| compound | space group | system | theory | remark | result |
|---|---|---|---|---|---|
| (110) Ru2 Y3 Zn1 surface | No. 123 | film 4.8 angstroms in thickness | DFT-LDA | doubtful | electronic density of states near the Fermi level (within about 0.2 eV) 1.041 states/eV per atom |
| scheelite-type CaMoO4 | No. 88 | Se_O, 1-in-16 replacement | HSE06 hybrid DFT | - | lattice parameter along the a axis 5.464 angstrom; cell length c 11.75 angstrom; mean shortest interatomic distance from the doping site 2.295 angstrom; change in cell volume per atom 10.80 % |
| awaruite (Ni3Fe) | - | Ru_Fe, 1-in-8 replacement | r2SCAN meta-GGA | - | lattice parameter along the a axis 3.526 angstrom; average of the 12 shortest interatomic distances from the doping site 2.515 angstrom; change in cell volume per atom 1.002 % |
| Cd2 Se3 Te1 Zn2 | No. 5 | - | r2SCAN+D4 | doubtful: it includes the strain energy of another functional's geometry | ΔEf -0.72 eV/atom |
| Nb5 Se2 | No. 139 | two-dimensional (2D) nanosheet, 1-layer | r2SCAN+D3(BJ) | - | E_vac − EF 4.09 eV |
| As3 Ge1 Rh6 Sr1 | No. 187 | As_Rh[0] (12-fold site), 33 atoms per supercell | revTPSS | - | electronic density of states near the Fermi level (within about 0.4 eV) 0.474 states/eV per atom |
| (100) Fe3 Ni2 Pt4 surface | No. 12 | film 11.8 angstroms in thickness | r2SCAN+rVV10 | doubtful: the result may have an error that comes from the set-up or the analysis | largest atomic spin magnetic moment 3.388 μ_B |
| Ba2CaTi3F18 | Immm | - | r2SCAN meta-GGA | - | calculated density 2.698 g/cm³; average nearest-neighbour interatomic distance 1.945 angstrom; lattice parameter along the a axis 6.092 angstrom; b-axis lattice constant 8.683 angstrom; cell length c 18.63 angstrom; average distance between Ba and its 6 nearest neighbours 2.561 angstrom |
| Sc6CuTe2 | P-62m | neutral Sc vacancy (11-fold site), 27-atom cell | r2SCAN meta-GGA | - | electronic density of states near the Fermi level (within about 0.4 eV) 1.056 states/eV per atom |
| Al8PAs5Sb2 | Pm | neutral Sb-on-As antisite (site 4 of 5), 48-atom cell | DFT (PBEsol) | - | calculated largest energy gap near the Fermi level 0.756 eV; calculated electronic gap between occupied and empty levels 0.756 eV |
| Ba2 Cu1 O3 | No. 71 | Y_Ba, 1-in-10 replacement | PET-OMAD-S (machine-learned potential) | - | energy of substitution -1.96 eV |
| Hg2SeTe | Pmn21 | (110) surface, 12.0 Å film | PBEsol+D3(BJ) | doubtful: it includes the strain energy of another functional's geometry | surface energy 0.51 J/m² |
| (100) Ru3 W1 surface | No. 139 | film 9.5 angstroms in thickness | HSE12 | doubtful: it includes the strain energy of another functional's geometry | surface energy 3.48 J/m² |
| (101) Ba4 Ga1 surface | No. 87 | film 11.6 angstroms in thickness | WC | - | E_vac − EF 2.25 eV |
| Al1 As1 Ga2 N2 | No. 156 | Si_Al (3-fold site), 1-in-6 replacement | DFT (PBEsol) | - | energy of substitution 2.57 eV |
| YRh2Bi2 | Pmmn | neutral Bi interstitial, 30-atom cell, from the pure elements | MS1 | doubtful: it includes the strain energy of another functional's geometry | E_form 1.93 eV |
| Sr6Sb3O2 | I4/mmm | - | HISS | - | calculated bandgap energy 0.00 eV |
| (100) I1 Mg1 Sb1 Se2 surface | No. 12 | film 6.6 angstroms in thickness | HSEsol | - | calculated bandgap energy 1.50 eV |
| Ti2TaGe | P4/mmm | - | r2SCAN meta-GGA | - | lattice parameter along the a axis 3.342 angstrom; cell length c 5.854 angstrom |
| K4CdCl6 | R-3c | Zn substituting for Cd, 1 in 4 | DFT (PBEsol) | - | energy of substitution 0.04 eV |
| C1 Ge1 Si8 | No. 160 | - | mBEEF | - | calculated bandgap energy 0.00 eV |
| ordered OsSi0.25Ge0.75 | No. 146 | - | HSEsol | - | calculated bandgap energy 0.96 eV |
| SrSn2Se3 | - | (010) film, about 11 Å thick (on the ordered crystal's own axes), with S for the outermost Se | HSE06 hybrid DFT | - | calculated bandgap energy 1.42 eV |
| Y2MnGa3 | P63/mmc | (10-10) surface, 9.5 Å film | HSEsol | - | magnetic moment per atom 0.64 μB per atom |
| B4 Co4 Ta1 Y1 | No. 123 | Y_Co[0], 40 atoms per supercell | HSE06 hybrid DFT | - | electronic density of states near the Fermi level (within about 0.4 eV) 0.323 states/eV per atom |
| VNiGa | I4mm | (110) surface, 15.1 Å film | DFT (PBEsol) | - | surface energy 2.05 J/m² |
| Ba1 Pd5 | No. 191 | La_Ba, 1-in-6 replacement | r2SCAN meta-GGA | - | lattice parameter along the a axis 5.505 angstrom; cell length c 4.385 angstrom; average of the 18 shortest interatomic distances from the doping site 3.353 angstrom; change in cell volume per atom -0.732 % |
| Ac1 Br1 F1 I1 | No. 160 | two-dimensional (2D) nanosheet, 2-layer-thick film | HSEsol | - | effective mass of electrons 0.51 m_e |
| Cu2ZnSiSe2Te2 | C2 | B substituting for Si, 1 in 4 | r2SCAN meta-GGA | - | energy of substitution 1.12 eV |
| (010) Lu2 O7 Si2 surface | No. 14 | film 15.9 angstroms in thickness | DFT (PBEsol) | - | ionization potential (IP) 6.79 eV |
| (10-10) Mo1 O2 Sc1 surface | No. 166 | film 4.4 angstroms in thickness | HSE06 hybrid DFT | - | E_vac − EF 3.96 eV |
| As3 Sb1 Sn2 Zn2 | No. 5 | Hg_Zn, 1-in-8 replacement | r2SCAN meta-GGA | - | lattice parameter along the a axis 13.41 angstrom; b-axis lattice constant 6.018 angstrom; cell length c 6.018 angstrom; average of the 4 shortest interatomic distances from the doping site 2.662 angstrom; change in cell volume per atom 1.572 % |